{"formula": "θ-tantalum(III) nitride", "sg": "No. 187", "case": "Ni–vacancy pair moving on the Ta sublattice, path: the lowest for long-range travel within one plane", "xc": "RPBE", "remark": "a rival form or path lies close; not checked against measurements", "migration volume (positive if pressure raises the barrier) [Å³]": 1.7, "dE_m/dε for in-plane biaxial strain, (001) plane (ε > 0 in tension) [meV/%]": -182, "min. dE_m/dε over orientations (uniaxial stress ∥ [100], tensile ε > 0) [meV/%]": -103, "largest (most positive) strain coefficient of the migration energy among orientations, under uniaxial tension along [100] [meV/%]": 13}
{"formula": "zinc-blende GaP", "sg": "F-43m", "case": "Sb migration by the interstitial mechanism, path: the lowest for long-range travel, charge +1", "xc": "r²SCAN", "remark": "a rival form or path lies close; not checked against measurements", "migration volume (positive if pressure raises the barrier) [Å³]": -3.6, "biaxial strain sensitivity of the activation energy for migration, (001) plane, tension positive, signed minimum over orientations [meV/%]": 13, "highest slope of migration energy vs. tensile biaxial strain in the (001) plane among hop orientations [meV/%]": 27, "min. dE_m/dε over orientations (uniaxial stress ∥ [110], tensile ε > 0) [meV/%]": -76, "largest (most positive) strain coefficient of the migration energy among orientations, under uniaxial tension along [110] [meV/%]": 89}